NbCo₂Zn (Fm-3m) was studied in r²SCAN, where its largest local moment equals 1.37 μB, its magnetization equals 0.00 T, its magnitude of the spin polarization at the Fermi level equals 0.00 % and its ferromagnetic stabilization energy relative to the lowest competing magnetic order equals -95 meV per magnetic atom.
Within r²SCAN, CoPt (C2/m) is found to have a largest local moment of 2.17 μB, a magnetization of 1.04 T, a magnitude of the spin polarization at the Fermi level of 58 % and a ferromagnetic stabilization energy relative to the lowest competing magnetic order of 31 meV per magnetic atom. As measured, CoPt (CuAuI type, P4/mmm) has an ordered moment of 1.6 μB (for Co, ordered). As measured, CoPt (L1_0, P4/mmm) has a saturation magnetisation of 1.02 T.
BaB₃₈N₃₈ (P-1) was studied in r2SCAN+rVV10, where its largest local moment equals 0.23 μB, its magnetization equals 0.00 T and its ferromagnetic stabilization energy relative to the lowest competing magnetic order equals -17 meV per magnetic atom.
Within r2SCAN+rVV10, trirutile Ta₂VO₆ is found to have a largest local moment of 2.04 μB, a magnetization of 0.00 T and a ferromagnetic stabilization energy relative to the lowest competing magnetic order of -17 meV per magnetic atom.
Within r²SCAN, Ti₂MnCu₂Cd₂ (I4/mmm) (remark: the magnetic order is undecided) is found to have a largest local moment of 0.25 μB, a magnetization of 0.00 T, a magnitude of the spin polarization at the Fermi level of 0.00 % and a ferromagnetic stabilization energy relative to the lowest competing magnetic order of 0.0 meV per magnetic atom.
Within r²SCAN, Hf₂₆C (Im-3m) (remark: the magnetic order is undecided) is found to have a largest local moment of 0.06 μB, a magnetization of 0.02 T and a magnitude of the spin polarization at the Fermi level of 1 %.
V₁₃O₃₃ (Cm) was studied in r2SCAN+U (remark: the magnetic order is undecided), where its largest local moment equals 0.63 μB, its magnetization equals 0.02 T and its ferromagnetic stabilization energy relative to the lowest competing magnetic order equals 0.0 meV per magnetic atom.
Within r²SCAN, FeSiB (C2/m) is found to have a largest local moment of 1.08 μB, a magnetization of 0.00 T, a magnitude of the spin polarization at the Fermi level of 0.00 % and a ferromagnetic stabilization energy relative to the lowest competing magnetic order of -43 meV per magnetic atom.
HfMoCo₂Si₂ (Cmc2₁) was studied in r2SCAN+rVV10 (remark: the magnetic order is undecided), where its largest local moment equals 0.27 μB, its magnetization equals 0.00 T, its magnitude of the spin polarization at the Fermi level equals 0.00 % and its ferromagnetic stabilization energy relative to the lowest competing magnetic order equals 0.0 meV per magnetic atom.
Within r²SCAN, Mn₂CoAlC (P4/mmm) is found to have a largest local moment of 2.82 μB, a magnetization of 1.43 T, a magnitude of the spin polarization at the Fermi level of 37 % and a ferromagnetic stabilization energy relative to the lowest competing magnetic order of 11 meV per magnetic atom.
Within r2SCAN+U, VSi₂O₆ (C2) (remark: the magnetic order is undecided) is found to have a largest local moment of 0.75 μB, a magnetization of 0.09 T and a ferromagnetic stabilization energy relative to the lowest competing magnetic order of 0.0 meV per magnetic atom.
Within r2SCAN+U, Mg3Ge3V2O12 (C2/m) is found to have a largest local moment of 1.51 μB, a magnetization of 0.00 T and a ferromagnetic stabilization energy relative to the lowest competing magnetic order of -61 meV per magnetic atom.
Within r²SCAN, Mn₂Co₃IrSi₂ (P-4m2) is found to have a largest local moment of 3.24 μB, a magnetization of 1.25 T, a magnitude of the spin polarization at the Fermi level of 100 % and a ferromagnetic stabilization energy relative to the lowest competing magnetic order of 91 meV per magnetic atom.
GdBi₇MnGe₇Te₂₀ (Cm) was studied in r2SCAN+rVV10 (remark: the magnetic order is undecided), where its largest local moment equals 7.07 μB, its magnetization equals 0.12 T and its ferromagnetic stabilization energy relative to the lowest competing magnetic order equals 0.0 meV per magnetic atom.
Zr₂Ti₁₉Al₃₉ (Pmm2) was studied in r²SCAN, where its largest local moment equals 0.50 μB, its magnetization equals 0.01 T, its magnitude of the spin polarization at the Fermi level equals 5 % and its ferromagnetic stabilization energy relative to the lowest competing magnetic order equals 18 meV per magnetic atom.
Ti₂FeCo₃Ga₂ (Pn-3m) was studied in r²SCAN, where its largest local moment equals 1.45 μB, its magnetization equals 0.00 T and its magnitude of the spin polarization at the Fermi level equals 0.00 %.